Within DFT (r2SCAN), CaPd$_{3}$Sb$_{2}$ [C2/m] is found to have a plasma frequency of 3.83 eV, a rms Fermi velocity of 5.29 ×10⁵ m/s, a resistivity times mean free path of 18.7 ×10⁻¹⁶ Ω m², a lowest plasma frequency of 2.95 eV, a highest plasma frequency of 4.56 eV and a resistivity times mean free path along best axis of 12.8 ×10⁻¹⁶ Ω m².

Within DFT (r2SCAN), Ca$_{2}$Cu$_{3}$Ga$_{4}$Si [P-4m2] is found to have a plasma frequency of 5.45 eV, a rms Fermi velocity of 7.58 ×10⁵ m/s, a resistivity times mean free path of 13.1 ×10⁻¹⁶ Ω m², a lowest plasma frequency of 4.22 eV, a highest plasma frequency of 5.97 eV and a resistivity times mean free path along best axis of 11.0 ×10⁻¹⁶ Ω m².

Within DFT (r2SCAN), ZrFe$_{4}$B [P6/mmm] is found to have a plasma frequency of 3.68 eV, a rms Fermi velocity of 3.52 ×10⁵ m/s, a resistivity times mean free path of 14.1 ×10⁻¹⁶ Ω m², a lowest plasma frequency of 3.37 eV, a highest plasma frequency of 4.21 eV and a resistivity times mean free path along best axis of 13.9 ×10⁻¹⁶ Ω m².

Within DFT (r2SCAN), CaIr$_{2}$Si$_{2}$ [I4/mmm] is found to have a plasma frequency of 4.56 eV, a rms Fermi velocity of 7.24 ×10⁵ m/s, a resistivity times mean free path of 17.3 ×10⁻¹⁶ Ω m², a lowest plasma frequency of 4.21 eV, a highest plasma frequency of 5.20 eV and a resistivity times mean free path along best axis of 13.9 ×10⁻¹⁶ Ω m².

BaGe$_{3}$ [I4/mmm] was studied in DFT (r2SCAN), where its plasma frequency equals 4.50 eV, its rms Fermi velocity equals 7.08 ×10⁵ m/s, its resistivity times mean free path equals 19.1 ×10⁻¹⁶ Ω m², its lowest plasma frequency equals 2.01 eV, its highest plasma frequency equals 5.33 eV and its resistivity times mean free path along best axis equals 14.3 ×10⁻¹⁶ Ω m².

La$_{2}$PdPt$_{3}$Sn$_{2}$ [P3m1] was studied in DFT (r2SCAN), where its plasma frequency equals 4.97 eV, its rms Fermi velocity equals 6.43 ×10⁵ m/s, its resistivity times mean free path equals 13.5 ×10⁻¹⁶ Ω m², its lowest plasma frequency equals 3.90 eV, its highest plasma frequency equals 5.43 eV and its resistivity times mean free path along best axis equals 11.6 ×10⁻¹⁶ Ω m².

NbFePt$_{3}$ [C2/c] was studied in DFT (r2SCAN), where its plasma frequency equals 3.76 eV, its rms Fermi velocity equals 3.81 ×10⁵ m/s, its resistivity times mean free path equals 15.0 ×10⁻¹⁶ Ω m², its lowest plasma frequency equals 2.80 eV, its highest plasma frequency equals 4.31 eV and its resistivity times mean free path along best axis equals 12.6 ×10⁻¹⁶ Ω m².

Within DFT (r2SCAN), V$_{3}$P [P4$_{2}$/n] is found to have a plasma frequency of 1.79 eV, a rms Fermi velocity of 1.58 ×10⁵ m/s, a resistivity times mean free path of 25.9 ×10⁻¹⁶ Ω m², a lowest plasma frequency of 1.73 eV, a highest plasma frequency of 1.81 eV and a resistivity times mean free path along best axis of 24.8 ×10⁻¹⁶ Ω m².